Simulation summary

crystal  space group  theory  result
SiSeS  Ima2  r2SCAN+rVV10  √⟨u²⟩ per Cartesian component for Si at 298 K 0.130 Å; √⟨u²⟩ per Cartesian component for Se at 298 K 0.152 Å; √⟨u²⟩ per Cartesian component for S at 298 K 0.145 Å
Mn(SeO4)2  C2/m  r2SCAN+rVV10  √⟨u²⟩ per Cartesian component for Mn at 298 K 0.115 Å; √⟨u²⟩ per Cartesian component for Se at 298 K 0.115 Å; √⟨u²⟩ per Cartesian component for O at 298 K 0.142 Å
YBiV2O8  I-4m2  r2SCAN  √⟨u²⟩ per Cartesian component for Y at 298 K 0.073 Å; √⟨u²⟩ per Cartesian component for Bi at 298 K 0.081 Å; √⟨u²⟩ per Cartesian component for V at 298 K 0.070 Å; √⟨u²⟩ per Cartesian component for O at 298 K 0.102 Å
La2MnAgAs2O2  P-4m2  r2SCAN  √⟨u²⟩ per Cartesian component for La at 298 K 0.080 Å; √⟨u²⟩ per Cartesian component for Mn at 298 K 0.095 Å; √⟨u²⟩ per Cartesian component for Ag at 298 K 0.123 Å; √⟨u²⟩ per Cartesian component for As at 298 K 0.102 Å; √⟨u²⟩ per Cartesian component for O at 298 K 0.088 Å
Ba2GeSi3O10  P2_1  r2SCAN  √⟨u²⟩ per Cartesian component for Ba at 298 K 0.096 Å; √⟨u²⟩ per Cartesian component for Ge at 298 K 0.080 Å; √⟨u²⟩ per Cartesian component for Si at 298 K 0.080 Å; √⟨u²⟩ per Cartesian component for O at 298 K 0.111 Å
Bi2ZnCoO6  R3  r2SCAN+U  √⟨u²⟩ per Cartesian component for Bi at 298 K 0.075 Å; √⟨u²⟩ per Cartesian component for Zn at 298 K 0.081 Å; √⟨u²⟩ per Cartesian component for Co at 298 K 0.062 Å; √⟨u²⟩ per Cartesian component for O at 298 K 0.085 Å
Cu2CdGeTe3S  Cm  r2SCAN+rVV10  √⟨u²⟩ per Cartesian component for Cu at 298 K 0.134 Å; √⟨u²⟩ per Cartesian component for Cd at 298 K 0.132 Å; √⟨u²⟩ per Cartesian component for Ge at 298 K 0.100 Å; √⟨u²⟩ per Cartesian component for Te at 298 K 0.107 Å; √⟨u²⟩ per Cartesian component for S at 298 K 0.106 Å
MnGa2Te3S  P1  r2SCAN+rVV10  √⟨u²⟩ per Cartesian component for Mn at 298 K 0.126 Å; √⟨u²⟩ per Cartesian component for Ga at 298 K 0.115 Å; √⟨u²⟩ per Cartesian component for Te at 298 K 0.114 Å; √⟨u²⟩ per Cartesian component for S at 298 K 0.116 Å
ZrGeSeS3  Cmc2_1  r2SCAN+rVV10  √⟨u²⟩ per Cartesian component for Zr at 298 K 0.085 Å; √⟨u²⟩ per Cartesian component for Ge at 298 K 0.096 Å; √⟨u²⟩ per Cartesian component for Se at 298 K 0.094 Å; √⟨u²⟩ per Cartesian component for S at 298 K 0.104 Å
Sr2AlSbTe5  Cmc21  r2SCAN+rVV10  √⟨u²⟩ per Cartesian component for Sr at 298 K 0.130 Å; √⟨u²⟩ per Cartesian component for Al at 298 K 0.113 Å; √⟨u²⟩ per Cartesian component for Sb at 298 K 0.115 Å; √⟨u²⟩ per Cartesian component for Te at 298 K 0.114 Å
Cu2CdIn2Se5  Cm  r2SCAN+rVV10  √⟨u²⟩ per Cartesian component for Cu at 298 K 0.146 Å; √⟨u²⟩ per Cartesian component for Cd at 298 K 0.142 Å; √⟨u²⟩ per Cartesian component for In at 298 K 0.119 Å; √⟨u²⟩ per Cartesian component for Se at 298 K 0.116 Å
NiFeTa4O12  Cmmm  r2SCAN+U  √⟨u²⟩ per Cartesian component for Ni at 298 K 0.068 Å; √⟨u²⟩ per Cartesian component for Fe at 298 K 0.072 Å; √⟨u²⟩ per Cartesian component for Ta at 298 K 0.073 Å; √⟨u²⟩ per Cartesian component for O at 298 K 0.075 Å
BiBr3  C2/m  r2SCAN+rVV10  √⟨u²⟩ per Cartesian component for Bi at 298 K 0.150 Å; √⟨u²⟩ per Cartesian component for Br at 298 K 0.181 Å
Ag3MnF7  Cm  r2SCAN+U  √⟨u²⟩ per Cartesian component for Ag at 298 K 0.138 Å; √⟨u²⟩ per Cartesian component for Mn at 298 K 0.107 Å; √⟨u²⟩ per Cartesian component for F at 298 K 0.150 Å
Cd2OS  Cmc2_1  r2SCAN  √⟨u²⟩ per Cartesian component for Cd at 298 K 0.124 Å; √⟨u²⟩ per Cartesian component for O at 298 K 0.117 Å; √⟨u²⟩ per Cartesian component for S at 298 K 0.121 Å
VO2F  Cc  r2SCAN  √⟨u²⟩ per Cartesian component for V at 298 K 0.073 Å; √⟨u²⟩ per Cartesian component for O at 298 K 0.102 Å; √⟨u²⟩ per Cartesian component for F at 298 K 0.101 Å
Cu2CdSiTeS3  Cm  r2SCAN  √⟨u²⟩ per Cartesian component for Cu at 298 K 0.131 Å; √⟨u²⟩ per Cartesian component for Cd at 298 K 0.126 Å; √⟨u²⟩ per Cartesian component for Si at 298 K 0.088 Å; √⟨u²⟩ per Cartesian component for Te at 298 K 0.099 Å; √⟨u²⟩ per Cartesian component for S at 298 K 0.098 Å
ZnAl2Se3S  P1  r2SCAN  √⟨u²⟩ per Cartesian component for Zn at 298 K 0.111 Å; √⟨u²⟩ per Cartesian component for Al at 298 K 0.097 Å; √⟨u²⟩ per Cartesian component for Se at 298 K 0.097 Å; √⟨u²⟩ per Cartesian component for S at 298 K 0.099 Å
TlSbO2  C2/c  r2SCAN+rVV10  √⟨u²⟩ per Cartesian component for Tl at 298 K 0.132 Å; √⟨u²⟩ per Cartesian component for Sb at 298 K 0.115 Å; √⟨u²⟩ per Cartesian component for O at 298 K 0.131 Å
CuGe2P3  Imm2  r2SCAN  √⟨u²⟩ per Cartesian component for Cu at 298 K 0.091 Å; √⟨u²⟩ per Cartesian component for Ge at 298 K 0.079 Å; √⟨u²⟩ per Cartesian component for P at 298 K 0.080 Å
CdZn2Se3  Cc  r2SCAN+rVV10  √⟨u²⟩ per Cartesian component for Cd at 298 K 0.130 Å; √⟨u²⟩ per Cartesian component for Zn at 298 K 0.119 Å; √⟨u²⟩ per Cartesian component for Se at 298 K 0.106 Å
HgIn4P4S  R3m  r2SCAN+rVV10  √⟨u²⟩ per Cartesian component for Hg at 298 K 0.171 Å; √⟨u²⟩ per Cartesian component for In at 298 K 0.108 Å; √⟨u²⟩ per Cartesian component for P at 298 K 0.103 Å; √⟨u²⟩ per Cartesian component for S at 298 K 0.122 Å
InSe3  P1  r2SCAN+rVV10  √⟨u²⟩ per Cartesian component for In at 298 K 0.134 Å; √⟨u²⟩ per Cartesian component for Se at 298 K 0.133 Å
Ba4Ir6O19  I23  r2SCAN  √⟨u²⟩ per Cartesian component for Ba at 298 K 0.091 Å; √⟨u²⟩ per Cartesian component for Ir at 298 K 0.057 Å; √⟨u²⟩ per Cartesian component for O at 298 K 0.084 Å
Cu2InAlSeS3  P1  r2SCAN  √⟨u²⟩ per Cartesian component for Cu at 298 K 0.128 Å; √⟨u²⟩ per Cartesian component for In at 298 K 0.102 Å; √⟨u²⟩ per Cartesian component for Al at 298 K 0.094 Å; √⟨u²⟩ per Cartesian component for Se at 298 K 0.095 Å; √⟨u²⟩ per Cartesian component for S at 298 K 0.095 Å
NaPb2IO6  P2_1/c  r2SCAN  √⟨u²⟩ per Cartesian component for Na at 298 K 0.108 Å; √⟨u²⟩ per Cartesian component for Pb at 298 K 0.113 Å; √⟨u²⟩ per Cartesian component for I at 298 K 0.074 Å; √⟨u²⟩ per Cartesian component for O at 298 K 0.120 Å
Ag4CdGe2S7  Cc  r2SCAN  √⟨u²⟩ per Cartesian component for Ag at 298 K 0.200 Å; √⟨u²⟩ per Cartesian component for Cd at 298 K 0.148 Å; √⟨u²⟩ per Cartesian component for Ge at 298 K 0.108 Å; √⟨u²⟩ per Cartesian component for S at 298 K 0.134 Å
MgSnAsP  I212121  r2SCAN+rVV10  √⟨u²⟩ per Cartesian component for Mg at 298 K 0.117 Å; √⟨u²⟩ per Cartesian component for Sn at 298 K 0.100 Å; √⟨u²⟩ per Cartesian component for As at 298 K 0.103 Å; √⟨u²⟩ per Cartesian component for P at 298 K 0.102 Å
ZnMnTeSe  R3m  r2SCAN+rVV10  √⟨u²⟩ per Cartesian component for Zn at 298 K 0.131 Å; √⟨u²⟩ per Cartesian component for Mn at 298 K 0.130 Å; √⟨u²⟩ per Cartesian component for Te at 298 K 0.116 Å; √⟨u²⟩ per Cartesian component for Se at 298 K 0.121 Å
SrRh2(P2O7)2  P-1  r2SCAN  √⟨u²⟩ per Cartesian component for Sr at 298 K 0.111 Å; √⟨u²⟩ per Cartesian component for Rh at 298 K 0.058 Å; √⟨u²⟩ per Cartesian component for P at 298 K 0.066 Å; √⟨u²⟩ per Cartesian component for O at 298 K 0.091 Å
Sr2BiAlSe5  Cmc21  r2SCAN+rVV10  √⟨u²⟩ per Cartesian component for Sr at 298 K 0.115 Å; √⟨u²⟩ per Cartesian component for Bi at 298 K 0.103 Å; √⟨u²⟩ per Cartesian component for Al at 298 K 0.102 Å; √⟨u²⟩ per Cartesian component for Se at 298 K 0.105 Å
ordered Mg0.5Hg0.5Se  P3m1  r2SCAN+rVV10  √⟨u²⟩ per Cartesian component for Mg at 298 K 0.145 Å; √⟨u²⟩ per Cartesian component for Hg at 298 K 0.202 Å; √⟨u²⟩ per Cartesian component for Se at 298 K 0.147 Å